Computed values

With r2SCAN+D3(BJ)-ATM, we obtain for a neutral I vacancy defect (Vac_I) (site 1 of 2) in a sheet of I2OTa (32 atoms/cell) (remark: doubtful) a work function of 3.79 eV.